First-principles data

We ran r2SCAN shifted to the HSE06 gap on Rb$_{2}$PuO$_{3}$ (space group C2/m) and found that its refractive index at 589 nm (perpendicular to the ab plane) is 1.82, its refractive index at 589 nm (along a) is 2.06 and its refractive index at 589 nm (along b) is 2.08.